* PbSi$_2$Ge$_3$ [#8]: DFT-PBE density of states within about 0.4 eV of the Fermi energy 0.117 states/eV per atom
* Mo$_3$VS$_8$ [#25], +1% equibiaxial strain in (010): PBE+D3(BJ) density of states within about 0.4 eV of the Fermi energy 0.240 states/eV per atom, strain energy per atom 2.876 meV/atom, average in-plane stress (tensile positive) 2.632 GPa
* Fe₄NiMgO₈ [No. 216]: DFT-PBEsol (remark: doubtful) density of states within about 0.4 eV of the Fermi energy 0.793 states/eV per atom, electron spin polarization in an energy window around E$_F$ -94.07 %
* TaNbTiN$_3$ [#190]: rSCAN density of states within about 0.4 eV of the Fermi energy 0.245 states/eV per atom
* Fe$_2$OF$_3$ [#63], +1% biaxial strain parallel to (001), zero out-of-plane strain: DFT-PBE (remark: not the ground state; doubtful) density of states within about 0.4 eV of the Fermi energy 0.674 states/eV per atom, electron spin polarization in an energy window around E$_F$ -85.62 %
* WMo$_3$Si$_8$ [#12]: DFT-PBEsol density of states within about 0.4 eV of the Fermi energy 0.122 states/eV per atom
* Hf$_2$ZrNbO$_8$ [#115]: DFT-PBEsol (remark: doubtful) density of states within about 0.4 eV of the Fermi energy 0.259 states/eV per atom
* WV$_3$SeTe$_7$ [#6]: DFT (LDA) density of states within about 0.4 eV of the Fermi energy 0.675 states/eV per atom
* NbW$_2$MoS$_8$ [#25], +2% biaxial strain parallel to (010), zero out-of-plane strain: PBE+D3(BJ) density of states within about 0.4 eV of the Fermi energy 0.224 states/eV per atom, strain energy per atom 11.54 meV/atom, average in-plane stress (tensile positive) 5.221 GPa
* Ag$_6$TeSe$_5$ [#156], [0001] axis strained uniaxially by -0.75%: DFT (LDA) density of states within about 0.4 eV of the Fermi energy 0.340 states/eV per atom
* Ti$_2$Pt$_2$GeSi [#31], [010] axis strained uniaxially by +1%: DFT (r2SCAN) (remark: doubtful: the average over energy may be far from the value at the Fermi level itself, and can even change the other way) density of states within about 0.4 eV of the Fermi energy 0.381 states/eV per atom
* Hf$_3$ZrN$_4$ [#2], C2/m chemical order, 42% hetero-pairs: PBE+SOC density of states within about 0.4 eV of the Fermi energy 0.288 states/eV per atom
* pyrite-type iron ditelluride [#205]: DFT (LDA) (remark: doubtful: the average over energy may be far from the value at the Fermi level itself, and can even change the other way) density of states within about 0.4 eV of the Fermi energy 0.368 states/eV per atom
* Hf3TiAl2C2 [P-3m1], +1.5% biaxial strain in the (0001) plane, other dimensions held: DFT (r2SCAN) density of states within about 0.4 eV of the Fermi energy 0.306 states/eV per atom, average in-plane stress (tensile positive) 5.325 GPa
* CoZnO$_2$ [#156]: DFT (LDA) (remark: doubtful) density of states within about 0.4 eV of the Fermi energy 0.642 states/eV per atom, electron spin polarization in an energy window around E$_F$ -54.88 %
* Co$_3$Ni$_3$Sn$_4$S$_4$ [#8], +1.6% biaxial strain parallel to (001), zero out-of-plane strain: DFT (LDA) density of states within about 0.4 eV of the Fermi energy 0.667 states/eV per atom